formula	symmetry	case	functional	remark	result
K<sub>2</sub>LuAlO<sub>4</sub>	#10	-	HSE06+BSE	doubtful	binding energy of the lowest Q = 0 exciton 0.746 eV; refractive index at 589 nm including excitonic effects 1.894
Ni2AlSi	Fm-3m	on the lattice of Ru2AlSi	SevenNet-l3i5 (machine-learned potential)	without LO-TO splitting	maximum zone-center phonon frequency (no LO-TO splitting) 245 cm-1